Calculated properties

According to optB88-vdW, Sb2Sr2ZnFe2O8 [I4/mmm] (remark: doubtful: it includes the strain energy of another functional's geometry) has an E_form of -1.84 eV per atom.

According to DFT (PBEsol), ScYN2 [I4_1/amd] has an E_form of -1.93 eV per atom.

At the DFT-LDA level, BiRuO3 [R3m] (remark: doubtful: it includes the strain energy of another functional's geometry) shows an E_form of -1.12 eV per atom.

At the DFT-LDA level, Sr2IrNiO6 [I4/m] (remark: doubtful: it includes the strain energy of another functional's geometry) shows an E_form of -1.92 eV per atom.

At the rVV10 level, TiAl3N4 [P-43m] shows an E_form of -1.33 eV per atom.

At the MS2 level, scheelite-type YVO4 [I4_1/a] (remark: doubtful: it includes the strain energy of another functional's geometry) shows an E_form of -3.15 eV per atom.

At the vdW-DF-C09 level, KLaHfFeO6 [F-43m] (remark: doubtful: it includes the strain energy of another functional's geometry) shows an E_form of -2.85 eV per atom.

At the r2SCAN meta-GGA level, InAl2AsP2 [Cm] shows an E_form of -0.59 eV per atom.

At the DFT (PBEsol) level, WC-type NbN (remark: doubtful: it includes the strain energy of another functional's geometry) shows an E_form of -1.36 eV per atom. Measurements on NbN (phase not stated) find a formation enthalpy of -56.2 kcal/mol (298 K).

At the DFT (PBEsol) level, ordered GaP0.75Sb0.25 [R3m] shows an E_form of -0.28 eV per atom.

According to DFT (PBE), TiWAl2 [P4/mmm] has an E_form of -0.14 eV per atom.

At the PBE+U level, CsGdCdTe3 [Cmcm] shows an E_form of -1.30 eV per atom.

At the DFT (PBEsol) level, Pb6SeS2Te3 [P31m] shows an E_form of -0.27 eV per atom.

At the DFT (PBE) level, InCuO [P-42m] shows an E_form of -0.37 eV per atom.

According to DFT (PBE), Ga6N5P [P3m1] (remark: doubtful: it includes the strain energy of another functional's geometry) has an E_form of -0.30 eV per atom.

At the DFT (PBEsol) level, HfTa2W2C5 [Imm2] shows an E_form of -0.42 eV per atom.

According to rev-vdW-DF2, W2MoReTe8 [Pmm2] has an E_form of -0.04 eV per atom.

According to DFT (PBE), CdHf5 [P-62m] has an E_form of 0.05 eV per atom.

At the AM05 level, TiPdGe [P-62m] (remark: doubtful: it includes the strain energy of another functional's geometry) shows an E_form of -0.73 eV per atom.

According to DFT (PBEsol), NbWO5 [I4mm] has an E_form of -2.28 eV per atom.

At the SevenNet-0 (machine-learned potential) level, Li2Pd4BiAsO8 [P4mm] shows an E_form of -1.03 eV per atom.

At the r2SCAN meta-GGA level, InBeAs [P6_3/mmc] shows an E_form of -0.03 eV per atom.

According to DFT (PBE), ordered Hf0.75Zr0.25O2 [C2/c] has an E_form of -3.42 eV per atom.

According to DFT (PBE), FeNi3GaAl3 [P4mm] has an E_form of -0.52 eV per atom.